Calculated properties

formula, space group, system, functional, lowest ω_opt(Γ) (< 0 if imaginary) [1/cm]
trigonal Cd2SeTe, P3m1, "biaxial ε∥ = -1.6%, (0001) plane", bond-order (force field), 55.08
tetragonal SrBaRu2O6, I-42m, -, SevenNet-l3i5 (machine-learned potential), -26.31